Calculated properties

r2SCAN-D4/SMD//B3LYP-D4 with no outer waters gives the aqueous-phase ligand exchange between [TaO(OH)$_{3}$(H$_{2}$O)$_{2}$] and C$_{5}$H$_{9}$NO$_{4}$ yielding [Ta(C$_{5}$H$_{8}$NO$_{4}$)(OH)$_{4}$(H$_{2}$O)] + H$_{2}$O (ligand, in any protonation state: L-glutamate) (remark: not checked against measurements, and ωB97M-V/SMD's mean absolute error on binding constants is 9.3 log units) a log10 of the equilibrium constant at 25 °C of 3.8.
PBE0-D3(BJ)/SMD//B3LYP-D4 with 12 explicit outer waters gives the aqueous conversion of [Ru(OH)$_{4}$(H$_{2}$O)$_{2}$] and C$_{2}$H$_{8}$O$_{7}$P$_{2}$ into [Ru(C$_{2}$H$_{5}$O$_{7}$P$_{2}$)(OH)(H$_{2}$O)$_{2}$] with elimination of 3 H$_{2}$O (ligand, in any protonation state: 1-hydroxyethane-1,1-diphosphonate) (remark: not checked against measurements, and ωB97M-V/SMD's mean absolute error on binding constants is 2.5 log units) a log10 of the equilibrium constant at 25 °C of 11.4.
ωB97M-V/SMD//B3LYP-D4 with 12 explicit outer waters gives TeO(OH)$_{2}$(H$_{2}$O)$_{2}$ + C$_{2}$H$_{4}$O$_{2}$ = Te(C$_{2}$H$_{3}$O$_{2}$)(OH)$_{3}$(H$_{2}$O)$_{2}$ (aqueous) (ligand, in any protonation state: acetate) (remark: not checked against measurements, and ωB97M-V/SMD's mean absolute error on binding constants is 2.5 log units) a log10 of the equilibrium constant at 25 °C of 2.9 and a standard Gibbs energy of reaction at 25 °C of -16.4 kJ/mol.
r2SCAN-D4/SMD//B3LYP-D4 with no outer waters gives the aqueous equilibrium [Pt(OH)4(H2O)2] + C5H8O2 ⇌ [Pt(C5H7O2)(OH)3(H2O)2] + H2O (ligand, in any protonation state: acetylacetonate) (remark: not checked against measurements, and ωB97M-V/SMD's mean absolute error on binding constants is 9.3 log units) a log10 of the equilibrium constant at 25 °C of 7.8.
r2SCAN-D4/SMD//B3LYP-D4 with 12 explicit outer waters predicts that the aqueous conversion of [Hf(OH)$_{4}$(H$_{2}$O)$_{2}$] and C$_{6}$H$_{9}$NO$_{6}$ into [Hf(C$_{6}$H$_{6}$NO$_{6}$)(OH)(H$_{2}$O)$_{3}$] with elimination of 2 H$_{2}$O (ligand, in any protonation state: nitrilotriacetate) (remark: not checked against measurements, and ωB97M-V/SMD's mean absolute error on binding constants is 2.5 log units; a structure keeps a stray imaginary mode) has a log10 of the equilibrium constant at 25 °C of 14.8.
ωB97M-V/SMD//B3LYP-D4 with 12 explicit outer waters gives the equilibrium in water between reactants [WO$_{2}$(C$_{3}$H$_{2}$O$_{4}$)(OH)(H$_{2}$O)]⁻ + C$_{3}$H$_{4}$O$_{4}$ and products [WO$_{2}$(C$_{3}$H$_{3}$O$_{4}$)$_{2}$(OH)]⁻ + H$_{2}$O (ligand, in any protonation state: malonate) (remark: not checked against measurements, and ωB97M-V/SMD's mean absolute error on binding constants is 2.5 log units) a log10 of the equilibrium constant at 25 °C of -3.1 and a standard Gibbs energy of reaction at 25 °C of 17.5 kJ/mol.
DLPNO-CCSD(T)/CBS//B3LYP-D4 plus ωB97M-V/SMD solvation with no outer waters gives the substitution equilibrium [Ge(OH)$_{6}$]²⁻ + C$_{2}$H$_{5}$NO$_{2}$ ⇄ [Ge(C$_{2}$H$_{3}$NO$_{2}$)(OH)$_{4}$]²⁻ + 2 H$_{2}$O in aqueous medium (ligand, in any protonation state: acetohydroxamate) (remark: not checked against measurements, and ωB97M-V/SMD's mean absolute error on binding constants is 9.3 log units) a log10 of the equilibrium constant at 25 °C of 12.8.
DLPNO-CCSD(T)/CBS//B3LYP-D4 plus ωB97M-V/SMD solvation with no outer waters gives [TiO(OH)$_{4}$]2- + C$_{6}$H$_{6}$O$_{3}$ = [TiO(C$_{6}$H$_{5}$O$_{3}$)(OH)$_{3}$]2- + H$_{2}$O (aqueous) (ligand, in any protonation state: maltolate) (remark: not checked against measurements, and ωB97M-V/SMD's mean absolute error on binding constants is 9.3 log units) a log10 of the equilibrium constant at 25 °C of 6.8.
ωB97M-V/C-PCM//B3LYP-D4 with no outer waters gives the substitution of C$_{2}$H$_{6}$O$_{2}$ for H$_{2}$O in aqueous [Hf(OH)$_{2}$(H$_{2}$O)$_{6}$]²⁺ to form [Hf(C$_{2}$H$_{5}$O$_{2}$)(OH)(H$_{2}$O)$_{6}$]²⁺ (ligand, in any protonation state: ethylene glycol) (remark: not checked against measurements, and ωB97M-V/SMD's mean absolute error on binding constants is 9.3 log units) a log10 of the equilibrium constant at 25 °C of 3.3.
LC-ωPBE-D3(BJ)/SMD//B3LYP-D4 with no outer waters gives [Hf(C$_{2}$H$_{3}$O$_{2}$)(OH)$_{5}$]2- + C$_{2}$H$_{4}$O$_{2}$ = [Hf(C$_{2}$H$_{3}$O$_{2}$)$_{2}$(OH)$_{4}$]2- + H$_{2}$O (aqueous) (ligand, in any protonation state: acetate) (remark: not checked against measurements, and ωB97M-V/SMD's mean absolute error on binding constants is 9.3 log units) a log10 of the equilibrium constant at 25 °C of 5.6.
r2SCAN-D4/SMD//B3LYP-D4 with 12 explicit outer waters predicts that the aqueous equilibrium [TaO(OH)3(H2O)2] + C6H6O3 ⇌ [Ta(C6H5O3)(OH)4] + 2 H2O (ligand, in any protonation state: maltolate) (remark: not checked against measurements, and ωB97M-V/SMD's mean absolute error on binding constants is 2.5 log units) has a log10 of the equilibrium constant at 25 °C of 7.4.
r2SCAN-D4/SMD//B3LYP-D4 with no outer waters predicts that the reaction of [Hf(OH)$_{2}$(H$_{2}$O)$_{6}$]²⁺ with C$_{4}$H$_{6}$O$_{5}$ in water to give [Hf(C$_{4}$H$_{4}$O$_{5}$)(H$_{2}$O)$_{5}$]²⁺ and 3 H$_{2}$O (ligand, in any protonation state: L-malate) (remark: not checked against measurements, and ωB97M-V/SMD's mean absolute error on binding constants is 9.3 log units) has a log10 of the equilibrium constant at 25 °C of 7.3.
r2SCAN-D4/SMD//B3LYP-D4 with 12 explicit outer waters gives the aqueous conversion of [Hf(OH)$_{4}$(H$_{2}$O)$_{2}$] and C$_{4}$H$_{6}$O$_{5}$ into [Hf(C$_{4}$H$_{3}$O$_{5}$)(OH)(H$_{2}$O)$_{3}$] with elimination of 2 H$_{2}$O (ligand, in any protonation state: L-malate) (remark: not checked against measurements, and ωB97M-V/SMD's mean absolute error on binding constants is 2.5 log units) a log10 of the equilibrium constant at 25 °C of 11.0.
r2SCAN-D4/SMD//B3LYP-D4 with 12 explicit outer waters predicts that the aqueous equilibrium [Ge(OH)4] + C9H7NO ⇌ [Ge(C9H6NO)(OH)3] + H2O (ligand, in any protonation state: 8-hydroxyquinolinate) (remark: not checked against measurements, and ωB97M-V/SMD's mean absolute error on binding constants is 2.5 log units) has a log10 of the equilibrium constant at 25 °C of 6.3.
ωB97M-V/SMD//B3LYP-D4 with 12 explicit outer waters predicts that the aqueous equilibrium [Mo(OH)4(H2O)2] + C2H5NO2 ⇌ [Mo(C2H4NO2)(OH)3(H2O)] + 2 H2O (ligand, in any protonation state: glycinate) (remark: not checked against measurements, and ωB97M-V/SMD's mean absolute error on binding constants is 2.5 log units) has a log10 of the equilibrium constant at 25 °C of 4.3 and a standard Gibbs energy of reaction at 25 °C of -24.3 kJ/mol.
LC-ωPBE-D3(BJ)/SMD//B3LYP-D4 with no outer waters predicts that [Ge(C$_{2}$H$_{4}$NO$_{2}$)(OH)$_{5}$]2- + C$_{2}$H$_{5}$NO$_{2}$ = [Ge(C$_{2}$H$_{4}$NO$_{2}$)$_{2}$(OH)$_{4}$]2- + H$_{2}$O (aqueous) (ligand, in any protonation state: glycinate) (remark: not checked against measurements, and ωB97M-V/SMD's mean absolute error on binding constants is 9.3 log units) has a log10 of the equilibrium constant at 25 °C of 2.3.
DLPNO-CCSD(T)/CBS//B3LYP-D4 plus ωB97M-V/SMD solvation with no outer waters predicts that the substitution equilibrium [TiO(OH)$_{4}$]²⁻ + C$_{2}$H$_{6}$O$_{2}$ ⇄ [TiO(C$_{2}$H$_{4}$O$_{2}$)(OH)$_{2}$]²⁻ + 2 H$_{2}$O in aqueous medium (ligand, in any protonation state: ethylene glycol) (remark: not checked against measurements, and ωB97M-V/SMD's mean absolute error on binding constants is 9.3 log units) has a log10 of the equilibrium constant at 25 °C of 3.0.
r2SCAN-D4/SMD//B3LYP-D4 with no outer waters predicts that [Hf(C$_{2}$H$_{4}$NO$_{2}$)(OH)$_{5}$]2- + C$_{2}$H$_{5}$NO$_{2}$ = [Hf(C$_{2}$H$_{4}$NO$_{2}$)$_{2}$(OH)$_{4}$]2- + H$_{2}$O (aqueous) (ligand, in any protonation state: glycinate) (remark: not checked against measurements, and ωB97M-V/SMD's mean absolute error on binding constants is 9.3 log units) has a log10 of the equilibrium constant at 25 °C of 2.5.
r2SCAN-D4/SMD//B3LYP-D4 with 12 explicit outer waters predicts that the aqueous equilibrium [Ta(C2H3O2)(OH)5]⁻ + C2H4O2 ⇌ [TaO(C2H3O2)2(OH)2(H2O)]⁻ + H2O (ligand, in any protonation state: acetate) (remark: not checked against measurements, and ωB97M-V/SMD's mean absolute error on binding constants is 2.5 log units) has a log10 of the equilibrium constant at 25 °C of 1.4.
ωB97M-V/SMD//B3LYP-D4 with 12 explicit outer waters gives the aqueous-phase ligand exchange between [WO$_{2}$(OH)$_{2}$(H$_{2}$O)$_{2}$] and C$_{2}$H$_{4}$O$_{2}$ yielding [WO$_{2}$(C$_{2}$H$_{3}$O$_{2}$)(OH)(H$_{2}$O)$_{2}$] + H$_{2}$O (ligand, in any protonation state: acetate) (remark: not checked against measurements, and ωB97M-V/SMD's mean absolute error on binding constants is 2.5 log units) a log10 of the equilibrium constant at 25 °C of 1.6 and a standard Gibbs energy of reaction at 25 °C of -9.1 kJ/mol.
PBE0-D3(BJ)/SMD//B3LYP-D4 with 12 explicit outer waters gives the aqueous conversion of [Ru(OH)$_{4}$(H$_{2}$O)$_{2}$] and C$_{3}$H$_{4}$O$_{4}$ into [RuO(C$_{3}$H$_{2}$O$_{4}$)(H$_{2}$O)$_{3}$] with elimination of 2 H$_{2}$O (ligand, in any protonation state: malonate) (remark: not checked against measurements, and ωB97M-V/SMD's mean absolute error on binding constants is 2.5 log units) a log10 of the equilibrium constant at 25 °C of 6.6.
r2SCAN-D4/SMD//B3LYP-D4 with no outer waters predicts that [Hf(C$_{2}$O$_{4}$)(OH)$_{4}$]2- + C$_{2}$H$_{2}$O$_{4}$ = [Hf(C$_{2}$O$_{4}$)$_{2}$(OH)$_{2}$(H$_{2}$O)]2- + H$_{2}$O (aqueous) (ligand, in any protonation state: oxalate) (remark: not checked against measurements, and ωB97M-V/SMD's mean absolute error on binding constants is 9.3 log units) has a log10 of the equilibrium constant at 25 °C of 18.4.
ωB97M-V/SMD//B3LYP-D4 with no outer waters predicts that the complexation of aqueous WO(OH)3(H2O)2 by C6H6O2 to form WO(C6H4O2)(OH)(H2O)2 plus 2 H2O (ligand, in any protonation state: catecholate) (remark: not checked against measurements, and ωB97M-V/SMD's mean absolute error on binding constants is 9.3 log units) has a log10 of the equilibrium constant at 25 °C of 5.4 and a standard Gibbs energy of reaction at 25 °C of -30.9 kJ/mol.
LC-ωPBE-D3(BJ)/SMD//B3LYP-D4 with no outer waters gives the aqueous equilibrium [TeO(OH)2(H2O)] + C2H5NO2 ⇌ [TeO(C2H5NO2)(OH)2] + H2O (ligand, in any protonation state: glycinate) (remark: not checked against measurements, and ωB97M-V/SMD's mean absolute error on binding constants is 9.3 log units) a log10 of the equilibrium constant at 25 °C of 2.5.
ωB97M-V/SMD//B3LYP-D4 with 12 explicit outer waters plus a DLPNO-CCSD(T) correction found without them gives the aqueous conversion of [Zr(OH)$_{4}$(H$_{2}$O)$_{2}$] and C$_{4}$H$_{6}$O$_{4}$ into [Zr(C$_{4}$H$_{4}$O$_{4}$)(OH)$_{2}$(H$_{2}$O)$_{2}$] with elimination of 2 H$_{2}$O (ligand, in any protonation state: succinate) (remark: not checked against measurements, and ωB97M-V/SMD's mean absolute error on binding constants is 2.5 log units) a log10 of the equilibrium constant at 25 °C of 4.8.
ωB97M-V/SMD//B3LYP-D4 with no outer waters predicts that the aqueous equilibrium [Ge(OH)4] + C7H6O3 ⇌ [Ge(C7H5O3)(OH)3(H2O)] (ligand, in any protonation state: salicylate) (remark: not checked against measurements, and ωB97M-V/SMD's mean absolute error on binding constants is 9.3 log units) has a log10 of the equilibrium constant at 25 °C of -5.3 and a standard Gibbs energy of reaction at 25 °C of 30.2 kJ/mol.
r2SCAN-D4/SMD//B3LYP-D4 with no outer waters gives [Ge(OH)$_{6}$]2- + C$_{6}$H$_{6}$O$_{3}$ = [Ge(C$_{6}$H$_{5}$O$_{3}$)(OH)$_{5}$]2- + H$_{2}$O (aqueous) (ligand, in any protonation state: maltolate) (remark: not checked against measurements, and ωB97M-V/SMD's mean absolute error on binding constants is 9.3 log units) a log10 of the equilibrium constant at 25 °C of 2.3.
ωB97M-V/SMD//B3LYP-D4 with no outer waters predicts that the reaction of [TiO(H$_{2}$O)$_{5}$]²⁺ with C$_{7}$H$_{6}$O$_{3}$ in water to give [Ti(C$_{7}$H$_{5}$O$_{3}$)(OH)(H$_{2}$O)$_{3}$]²⁺ and 2 H$_{2}$O (ligand, in any protonation state: salicylate) (remark: not checked against measurements, and ωB97M-V/SMD's mean absolute error on binding constants is 9.3 log units) has a log10 of the equilibrium constant at 25 °C of -0.9 and a standard Gibbs energy of reaction at 25 °C of 4.9 kJ/mol.
r2SCAN-D4/SMD//B3LYP-D4 with no outer waters predicts that Te(HO$_{2}$)(OH)$_{3}$ + H$_{2}$O$_{2}$ = Te(HO$_{2}$)$_{2}$(OH)$_{2}$(H$_{2}$O) (aqueous) (ligand, in any protonation state: peroxide) (remark: not checked against measurements, and ωB97M-V/SMD's mean absolute error on binding constants is 9.3 log units) has a log10 of the equilibrium constant at 25 °C of -0.5.
LC-ωPBE-D3(BJ)/SMD//B3LYP-D4 with no outer waters gives the substitution equilibrium [TiO(C$_{2}$H$_{4}$NO$_{2}$)(OH)$_{3}$(H$_{2}$O)]²⁻ + C$_{2}$H$_{5}$NO$_{2}$ ⇄ [TiO(C$_{2}$H$_{4}$NO$_{2}$)$_{2}$(OH)$_{2}$]²⁻ + 2 H$_{2}$O in aqueous medium (ligand, in any protonation state: glycinate) (remark: not checked against measurements, and ωB97M-V/SMD's mean absolute error on binding constants is 9.3 log units) a log10 of the equilibrium constant at 25 °C of 9.0.
ωB97M-V/SMD//B3LYP-D4 with 12 explicit outer waters gives the aqueous-phase ligand exchange between [Hf(OH)$_{4}$(H$_{2}$O)$_{2}$] and C$_{7}$H$_{6}$O$_{2}$ yielding [Hf(C$_{7}$H$_{5}$O$_{2}$)(OH)$_{3}$(H$_{2}$O)$_{2}$] + H$_{2}$O (ligand, in any protonation state: benzoate) (remark: not checked against measurements, and ωB97M-V/SMD's mean absolute error on binding constants is 2.5 log units) a log10 of the equilibrium constant at 25 °C of 7.1 and a standard Gibbs energy of reaction at 25 °C of -40.4 kJ/mol.